Calculated properties

Crystal	Symmetry	Case	Functional	Remark	Result
AlCu6Ag5	Cm, no. 8	neutral H interstitial (H_i), 36-atom cell	r²SCAN	-	density of states within about 0.4 eV of the Fermi level 0.255 states/eV per atom
Cu2USi2	P4/nmm, no. 129	neutral Cu vacancy (V_Cu) (4-fold site), 30-atom cell, from the pure elements	GGA-PBEsol	-	defect formation energy 1.37 eV
Al6Rh3WNb2	Cmmm, no. 65	-	WC	doubtful: it includes the strain energy of another functional's geometry	energy of formation -0.60 eV per atom
Mn3Fe4	R3	-	r2SCAN+rVV10	doubtful: the cells may be in different spin or electronic states, so their differences needn't come from the stated change	density of states within about 0.4 eV of the Fermi level 0.935 states/eV per atom; spin polarisation near the Fermi level 44.59 %; largest spin moment on one atom 2.554 μB